Computed values

With DFT-PBEsol, we obtain for a thin film exposing the (100) face of ordered Zr0.5Ti0.5Si (roughly 10 angstroms thick, using the ordered phase's crystallographic axes) an E_vac − E_F of 3.64 eV.
With DFT-PBEsol, we obtain for the (110) facet of B2 NiMn (Pm-3m) (film thickness 8.1 Å) a total magnetic moment per atom of 2.14 μB per atom.
Calculations on Sb2Se2Te (R-3m) with DFT (LDA) (remark: doubtful: the gap is so narrow that the bands may be crossed or inverted) yield a calculated direct band gap of 0.063 eV.
With DFT-PBEsol, we obtain for a neutral vacancy on the Te sublattice (V_Te) (site 2 of 5) in ordered Hg0.8Zn0.2Te (Cm) (30-atom supercell, elemental reference states) a formation energy of 1.47 eV.
Calculations on the (010) facet of lautite (CuAsS) (film thickness 7.7 Å) with DFT-PBE yield a mean distance to the closest neighbouring atom of 2.264 angstrom, a film thickness measured between the outermost atomic centers of 6.030 angstrom and a shortest interatomic distance of 2.237 angstrom.
Calculations on the (101) facet of bismuth oxyselenide (Bi2O2Se) (I4/mmm) (film thickness 7.4 Å) with DFT-PBEsol yield a mean distance to the closest neighbouring atom of 2.309 angstrom, a film thickness measured between the outermost atomic centers of 5.791 angstrom and a shortest interatomic distance of 2.152 angstrom.
Calculations on a sheet of Ge2AsP (Cm) (2 layers) with PBE+D3 (remark: doubtful) yield an ionisation energy of 4.70 eV.
With rev-vdW-DF2, we obtain for ordered Hf0.5Ti0.5O2 (Pmc21) a calculated largest gap near E_F of 2.744 eV and a calculated HOMO-LUMO gap of 2.744 eV. In the lab, Hf0.5Ti0.5O2 (orthorhombic, Pbcn) shows an optical gap of 3.42 eV (nanostructure, nanocrystalline sputtered film, allowed indirect transition, optical transmission).
With DFT-PBE, we obtain for Se at the As position (Se_As) in marcasite-type ruthenium diarsenide (sublattice concentration 1/16) (remark: doubtful: it includes the strain energy of another functional's geometry) a substitutional energy of 0.24 eV.
Calculations on magnesium telluride (MgTe) (F-43m) with DFT-PBE yield an average ε_∞ of 5.496, a static refractive index n(0) averaged over directions of 2.344 and a refractive index difference n_e − n_o of 0.000.
Calculations on Ga3Al2NP4 (R3m) with DFT-PBEsol yield a volume of 18.4 A^3/atom.
Calculations on Cs2LiGaH6 (P-3m1) with DFT-PBEsol yield a Hill shear modulus of 14.69 GPa, a polycrystalline Young's modulus (Hill) of 35.58 GPa, a c11 of 41.39 GPa, a c12 of 15.02 GPa, a c13 of 1.36 GPa and a c33 of 67.42 GPa.
Calculations on Bi at the Ge position (Bi_Ge) (site 1 of 4) in ordered Sn0.125Si0.375Ge0.5 (P1) (sublattice concentration 1/16) with vdW-DF-cx (remark: doubtful: it includes the strain energy of another functional's geometry) yield a substitutional energy of 1.32 eV.
With DFT-PBEsol, we obtain for the (110) facet of rock-salt barium sulfide (Fm-3m) (film thickness 6.8 Å) an ionisation energy of 3.49 eV. Experimentally, BaS (cubic, Fm-3m) has an ionisation energy of 4.9 eV (298 K, photoelectric threshold).
Calculations on a two-dimensional crystal of Mo3SeS5 with DFT-PBE yield a mean in-plane stiffness (2D Young's modulus) of 120.0 N/m.
With PW91, we obtain for the (100) facet of CuAs2 (Pnnm) (film thickness 9.5 Å) an E_vac − E_F of 3.97 eV.